Simulation summary

Formula	Case	Theory	Remark	Result
reaction Al(iPr-amd)(C2H5)* → Al(C2H5)* + iPr-amd* on Al/Cu-terminated θ-CuAl2(101)	iPr-amd: N,N'-diisopropylacetamidinate	harmonic transition-state theory on rev-vdW-DF2	this method missed its lab check on barriers; a much lower path may exist; DFT didn't follow the whole path	base-10 logarithm of the forward reaction rate constant in s⁻¹ at 200 °C -0.5; base-10 logarithm of the forward reaction rate constant in s⁻¹ at 300 °C 1.8; base-10 logarithm of the forward reaction rate constant in s⁻¹ at 400 °C 3.4; log10 k$_b$ (s⁻¹ per site, unit coverages) at 300 °C 3.9
ZnO:P (P6₃mc) with [P] = 5.9×10²⁰ cm⁻³ (1.39% of Zn sites)	neutral impurities periodically arranged on sites of 3m symmetry, undoped crystal's r2SCAN cell dimensions, no spin-orbit interaction	LAK on r2SCAN geometries	not checked against measurements	impurity potential seen by electrons 0.54 eV from E$_C$ at a crystal momentum transfer of 0.40 Å⁻¹ (rms matrix element × V$_{cell}$) 160 eV Å³
SrO:Mg (rock salt, 1 Mg_Sr in 16 f.u.)	relaxed to zero stress, R3m symmetry, referred to the pseudocubic cell with a ≤ b ≤ c	PBEsol	not checked against measurements	lattice constant a 5.094 angstrom; cell parameter along the b axis 5.094 angstrom; unit cell parameter c 5.094 angstrom; volume per formula unit 33.05 Å³; largest cell-angle deviation Δθ$_{max}$ from 90° 0.1 °
initially bare Al(100), then modified (added F: 9.4 per nm²)	recoil ejection of F from the surface, kick along the outward normal to the F atom, which has 1 F-Al bond to the surface and is outermost, 1.27 nm² cell at 0 K	r2SCAN molecular dynamics	this method missed its lab check on differences between elements' cohesive energies; from the kinematics of one elastic head-on hit from behind, so not a sputtering threshold	minimum incident He ion energy to reach the recoil threshold 14.5 eV; minimum incident Ne ion energy to reach the recoil threshold 8.34 eV; minimum incident Ar ion energy to reach the recoil threshold 9.53 eV; minimum incident Kr ion energy to reach the recoil threshold 13.8 eV; minimum incident Xe ion energy to reach the recoil threshold 18.9 eV; electron beam energy at the knock-on threshold 67.6 keV
tetragonal barium titanium oxide	point defect Pt$_\text{Ti}$, each chemical potential set to the energy per atom of the pure element	r2SCAN with HSE06 band edges	the perfect host is probably unstable at 0 K; not checked against measurements	formation energy for E$_F$ in the middle of the band gap 8.47 eV; favored charge state for the Fermi level at the gap center 0.00 e
TiN(111), with a full layer of NH in the places of the next N	reaction N-H* + Ta(NMe2)5 → N-Ta(NMe2)4* + HNMe2 (first ligand exchange), 0.93 nm² surface cell	rev-vdW-DF2//r2SCAN+rVV10	r2SCAN+rVV10 missed its lab check on barriers; crowded by its periodic images; the path was followed in a higher electronic state	activation energy from the adsorbed state 2.02 eV; transition-state energy relative to the separated reactants 1.21 eV; backward barrier from an intermediate 0.15 eV
baddeleyite (zirconium oxide)	V$_\text{Zr}$–Ta$_\text{Zr}$ center, charge -3, atom: O with 2 Zr at 1.93 to 2.01 Å, 2.1 Å from the defect	HSE06 ΔSCF on r2SCAN geometries	such values missed their lab check	O 1s binding energy shift with respect to the corresponding site in the pristine bulk -1.41 eV; O 1s XPS chemical shift vs. the mean of all oxygen sites in the defect-free crystal -1.66 eV
the reaction Ir(C2H4)(Cp)* → Ir(C2H4)* + (Cp)* on Ir(111)	-	harmonic transition-state theory on RPBE//rev-vdW-DF2	-	log10 k$_b$ (s⁻¹ per site, unit coverages) at 300 °C 5.0
aqueous cleavage of the Ge-O bond of Ge(GeH3)(OH)2-OGeH3 (a cluster model of germanium's native oxide) by F⁻	3 additional explicit water molecules, 1 M etchant, associative mechanism	PBE0-D3(BJ)/SMD//B3LYP-D4	this method missed its lab check	G(reactant complex) − G(separated reactants) at 25 °C 24.6 kJ/mol; Gibbs energy of activation Δ‡G for TS1 measured from the isolated reactants (formation of the Ge-F bond, 25 °C) 48.1 kJ/mol; Gibbs energy of the addition intermediate at 25 °C measured from the isolated reactants 37.9 kJ/mol; G(TS2) − G(separated reactants) for the Ge–O bond-breaking step at 25 °C 73.8 kJ/mol; relative Gibbs energy of the post-reaction complex (25 °C, separated reactants as zero) 41.0 kJ/mol
SiF$_3$-N(SiH$_3$)$_2$ + H$_2$O$_2$ (O-O intact) in aqueous solution, Si-N bond cleavage (silicon nitride cluster model)	3 additional explicit water molecules, 1 M etchant, associative mechanism	r2SCAN-D4/SMD//B3LYP-D4	this method missed its lab check	G(reactant complex) − G(separated reactants) at 25 °C 27.4 kJ/mol; Gibbs energy of activation Δ‡G for TS1 measured from the isolated reactants (formation of the Si-O bond, 25 °C) 40.7 kJ/mol; relative Gibbs energy of intermediate 1 (adduct, 25 °C, separated reactants = 0) 12.9 kJ/mol; G$_{rel}$ of the 2nd TS (H transfer, 25 °C, reference: reactants at infinite separation) 50.9 kJ/mol; Gibbs free energy of the second intermediate (adduct) relative to the separated reactants at 25 °C 11.0 kJ/mol; ΔG‡ for H transfer via TS3 measured from the separated reactants at 25 °C 28.9 kJ/mol
breaking of the Si-Ge bond in a cluster model of SiGe, SiH$_2$(GeH$_3$)-GeH$_3$, on reaction with HF in the aqueous phase	cluster-continuum, 1 added explicit waters, etchant at 1 M, addition–elimination via an adduct	ωB97M-V/C-PCM//B3LYP-D4	this method missed its lab check; the change with temperature is unreliable; ωB97M-V's barriers for Ge and SiGe are far above those from measured etch rates	log10 of the per-bond transition state theory rate in s⁻¹ at 80 °C in 1 M etchant -12.1
non-crystalline In–Ga–Zn oxide with [In]:[Ga]:[Zn] = 1:1:4	11 O atoms (those within 4 Å of the defect) at an O vacancy (charge 0; the missing O was bonded to 1 In, 1 Ga and 2 Zn; nearest metals Ga at 1.6 Å, Zn at 1.7 Å, In at 2.1 Å, Zn at 2.6 Å and Ga at 3.3 Å)	r2SCAN	not checked against measurements; a learned potential made the glass	mean O 1s ΔBE (initial state, same atoms, defective minus defect-free) 0.02 eV
α-germanium	V$_\text{Ge}$–Sb$_\text{Ge}$ center, at the measured lattice, charge -2, spin 1/2, about Cs symmetry, nucleus: Ge with 4 Ge at 2.45 to 2.46 Å, 4.3 Å from the atom with the most spin, mean of 2 alike	r2SCAN on HSE06 geometries	probably depends on the cell's size	integrated spin magnetization in the atom's Voronoi volume 0.017 electrons
reaction Co(tmeda)Cl2(g) + 2 SiH(CH3)3(g) → Co(s) + tmeda(g) + 2 SiCl(CH3)3(g) + H2(g)	tmeda: tetramethylethylenediamine	RPBE//rev-vdW-DF2	this method missed its lab check, putting depositions too far uphill	ΔE$_{elec}$ of reaction -1.29 eV; reaction free energy ΔG(T = 200 °C, p$_i$ = 1 bar for each gas) -1.94 eV; reaction free energy ΔG(T = 300 °C, p$_i$ = 1 bar for each gas) -2.05 eV; reaction free energy ΔG(T = 400 °C, p$_i$ = 1 bar for each gas) -2.16 eV
SiO$_2$ on (11-20)-oriented SiC (4H polytype)	Si atom (bonded to 2 O at 1.64 to 1.66 Å, 1 C at 1.97 Å and 1 Si at 2.52 Å; 1.3 Å from the defect's centre; 0.8 Å into the amorphous SiO2 from the interface) at an O vacancy with added H (charge -1; 0.8 Å into the amorphous SiO2 from the interface) in a stack	r2SCAN ΔSCF on HSE06 geometries	atoms' shifts narrowly missed their lab check; one small model of the interface; its carriers may lie in a trap of the stack's own; the passivant doesn't stay bonded at the defect; the frozen core made Si's shifts 12% too large in test molecules; includes this model's interface dipole	Si 2p binding energy shift with respect to the average in the interior of defect-free 4H-SiC 0.23 eV
non-crystalline In–Ga–Zn oxide with [In]:[Ga]:[Zn] = 3:2:1	O atom (bonded to 4 In; 3.89 Å from the defect) at interstitial H (charge -1; as H on metal; nearest metals In at 1.8 Å, In at 1.9 Å, In at 2.7 Å, In at 3.0 Å and Zn at 3.2 Å)	LAK on r2SCAN geometries	such values missed their lab check; a learned potential made the glass; usually not the lowest form at this charge	electric quadrupole coupling constant C_Q of the O-17 nucleus 1.87 MHz